DFT results

DFT-r2SCAN predicts that RbHg(NO2)3 in R3 has a formation energy of -0.5 eV/atom.
DFT-r2SCAN gives Zr<sub>2</sub>BS MAX phase a formation energy of -1.4 eV/atom.